amorphous Ga-Zn oxide (Ga:Zn = 5:1), O atom (bonded to 3 Ga; 3.75 Å from the defect) at an O vacancy (charge 0; the missing O was bonded to 3 Ga; nearest metals Ga at 1.5 Å, Ga at 1.7 Å, Ga at 2.9 Å, Ga at 3.0 Å and Zn at 3.5 Å) / LAK on r²SCAN geometries (remark: such values missed their lab check; a learned potential made the glass) / ¹⁷O NMR quadrupolar coupling parameter C_Q: 5.94 MHz
interstitial H in amorphous In2O3 (in cells of 150 atoms), mean over sites, Fermi level at the conduction band minimum, against ½H2 / HISS (remark: a learned potential made the glass; not checked against measurements) / defect formation energy, q = +1: -1.00 eV / ΔE_f for q = -1, considering only hydridic H for q = -1: 1.38 eV
SiH(CH3)3 + H2 → SiH2(CH3)2 + CH4 (gas-phase protonolysis) / transition-state theory with Eckart tunneling on ωB97M-V//ωB97X-D3(BJ) (remark: this method missed its lab check on rates) / log10 of the bimolecular rate constant in cm³/(molecule·s) at 100 °C (high-pressure limit): -52.6 / log10 of the bimolecular rate constant in cm³/(molecule·s) at 200 °C (high-pressure limit): -44.3 / log10 of the bimolecular rate constant in cm³/(molecule·s) at 300 °C (high-pressure limit): -38.7 / log10 of the bimolecular rate constant in cm³/(molecule·s) at 400 °C (high-pressure limit): -34.7
aqueous conversion of [VO(C4H4O6)(H2O)3] (octahedral, doublet, ligand bound by 1 alcohol O and 1 carboxyl O, protonated at alcohol O and carboxyl O) to [VO(C4H4O6)(H2O)2] (trigonal bipyramidal, doublet, ligand bound by 1 alcohol O and 1 carboxyl O, protonated at alcohol O and carboxyl O), balanced by liquid water; ligand, in any protonation state: L-tartrate / ωB97M-V/SMD//B3LYP-D4 with 12 explicit outer waters and a learned potential's vibrations (remark: not checked against measurements; unsure by about 10 kJ/mol) / standard Gibbs energy difference (products − reactants) at 25 °C: 10.0 kJ mol⁻¹
hydroxyl-terminated monoclinic HfO2(-111) with 2.3 terminal and 2.3 bridged OH per nm², band of the bend of OH bonded to two Hf (the lower in wavenumber of 2 such; one mode per cell) at the reacting site after the step O-H* + ZrCl4 → O-ZrCl3* + HCl, cell covering 1.3 square nanometres / rev-vdW-DF2 (remark: such values missed their lab check in r2SCAN+rVV10; the product may have lower forms) / band position (harmonic approximation): 930 1/cm
rhombohedral lanthanum aluminum oxide [R-3c], V(O)-Mg(Al) complex, q = +1 / r²SCAN / 4-atom average of the O net atomic charge (Bader) at 2.1 Å from the defect center: -1.52 e / 2-atom average of the La net atomic charge (Bader) at 2.9 Å from the defect center: 2.13 e / Q_O (Bader, single atom at r = 2.9 Å from the defect centre): -1.52 e / 2-atom average of the La net atomic charge (Bader) at 3.0 Å from the defect center: 2.13 e / Q_Al (Bader, single atom at r = 3.1 Å from the defect centre): 2.48 e / Q_O (Bader, single atom at r = 3.2 Å from the defect centre): -1.57 e
amorphous oxide with a metal composition of In:Ga:Zn = 3:1:1, O atom (bonded to 2 In and 1 Ga; 3.39 Å from the defect) at interstitial H (charge +1; as a hydroxyl; nearest metals In at 2.6 Å, Ga at 2.7 Å, In at 2.7 Å, In at 2.9 Å and In at 3.0 Å) / HSE06 on r²SCAN geometries (remark: such values missed their lab check; a learned potential made the glass) / ¹⁷O NMR quadrupolar coupling parameter C_Q: 2.41 MHz
hexagonal lanthanum(III) oxide, Hf(La)-F(O) complex, charge -1, spin 1/2, on the O site with 6 La at a mean 2.73 Å, about C1 symmetry, nucleus: Hf with 5 O at 2.04 to 2.13 Å, part of the defect, 4.2 Å from the atom with the most spin / r²SCAN on HSE06 geometries (remark: the cell is far too small for this state; the isotropic part lacks core polarization) / ¹⁷⁷Hf Fermi contact hyperfine interaction: 0.70 MHz / ¹⁷⁷Hf anisotropic hyperfine parameter b (A∥ = a + 2b): 1.27 MHz
AlN(0001), with three F for every four top Al atoms, surface Al atom (bonded to 3 N, and to C of the adsorbate; 1.8 Å below the adsorbate-free surface's top heavy atom) beside intact adsorbed CO, coverage 1.00 per nm² / r²SCAN+rVV10 (remark: the slab has an unscreened polarization field; a bond of the surface opens) / minimum bond distance r_min(Al–N): 1.87 Å / max. Al-N bond distance: 1.88 Å / substrate–adsorbate bond distance d(Al–C): 2.12 Å
amorphous oxide with a metal composition of In:Ga:Zn = 1:3:6, O atom (bonded to 2 Ga and 1 Zn; 2.94 Å from the defect) at interstitial H (charge +1; as a hydroxyl; nearest metals Ga at 2.4 Å, Zn at 2.6 Å, Zn at 2.6 Å, Ga at 2.8 Å and Zn at 3.1 Å) / r²SCAN (remark: such values missed their lab check; a learned potential made the glass) / ¹⁷O NMR quadrupolar coupling parameter C_Q: 4.24 MHz / EFG asymmetry parameter η: 0.68
Ir(CH2CHCH2)* → Ir(CH2CHCH)* + H* on Si-terminated IrSi(011) (b < a < c) with 15.3 Si nm⁻² preadsorbed, 1.57 nm² of surface per periodic cell / optB88-vdW//rev-vdW-DF2 (remark: the same calculation in rev-vdW-DF2 missed its lab check on clean surfaces' barriers; the surface itself rearranges; the layer is metastable; it binds differently on the clean surface) / transition-state energy relative to that on the clean surface, both referenced to the gas phase: -1.10 eV
amorphous InGaO_x (In/Ga = 1/5), O atom (bonded to 1 In and 2 Ga; 3.08 Å from the defect) at an O vacancy (charge +2; the missing O was bonded to 4 Ga; nearest metals Ga at 2.1 Å, Ga at 2.3 Å, Ga at 2.4 Å, Ga at 2.7 Å and Ga at 3.1 Å) / LAK on r²SCAN geometries (remark: such values missed their lab check; a learned potential made the glass; includes a lasting rearrangement of the glass) / ¹⁷O NMR quadrupolar coupling parameter C_Q: 4.91 MHz
TaBr5 on the Si-terminated (10-12) surface of TaSi2 precovered with 17.7 Ta/nm², 1.53 nm² of surface per periodic cell / RPBE//rev-vdW-DF2 (remark: the same calculation in rev-vdW-DF2 missed its lab check on clean surfaces; the surface itself rearranges; an adsorbed state may be short-lived; it may split as it lands; the layer has a lower arrangement that the search missed) / E_ad (negative = bound): -4.81 eV
NH3-assisted Si-N hydrolysis step in aqueous etching of SiCN (modeled by the Si(CH3)3-NHSiH3 cluster), associative pathway, 3 additional explicit waters, etchant concentration 1 mol/L / ωB97M-V/SMD//B3LYP-D4 (remark: this method missed its lab check) / electronic energy of the reactant complex relative to the isolated reactants: -28.8 kJ mol⁻¹ / electronic energy of TS1 (Si–O bond formation) relative to the isolated reactants: 50.3 kJ mol⁻¹ / electronic energy of INT (adduct) relative to infinitely separated reactants: 42.3 kJ mol⁻¹ / E_elec(TS2, Si–N breaking and H transfer) − E_elec(separated reactants): 45.5 kJ mol⁻¹ / electronic energy of the exit-channel complex relative to the separated-reactant asymptote: -65.8 kJ mol⁻¹
clean (100) surface of tungsten, one impact of a neutral 25 eV He atom, normal incidence, impact parameters 1.63 Å to top-layer W and 1.06 Å to W at depth 1.5 Å, slab at 0 K, depth measured from the topmost host atom, positive inward / r²SCAN molecular dynamics (remark: one trajectory, not a mean) / r(projectile–nearest atom) at t = 379.9 fs: 1.57 Å
organosilicate glass (SiCOH) with CH2 as a quarter of its bridges (modelled as Si32C16O48H32), reaction Si-C + H2S → Si-SH + H-C of one molecule with one Si-C bond, mean over 3 typical bonds / PBE0-D3(BJ) on r²SCAN+rVV10 geometries (remark: the same calculation in r2SCAN+rVV10 missed its lab check on reaction energies; the glass is a bond-switching model) / net reaction energy E_rxn (reference: molecule in vacuum and empty glass matrix, negative values favorable): 0.48 eV